Calculated properties

Calculations on the reaction Hf(NH3)Cp2* → Hf(NH3)(Cp)* + (Cp)* on Hf/N-terminated HfN(100) with rev-vdW-DF2 (remark: the barrier may be far too high, as the path may not begin at the reactant's lowest pose) yield a d$_{TS}$(Hf-C), breaking bond of 3.20 angstrom, an absolute value of the transition-state imaginary frequency, frozen slab of 74 cm⁻¹, a net Bader charge on the adsorbate in the activated complex of -0.68 e and a ΔE$_{ZPE}$‡ for the forward reaction of -0.05 eV.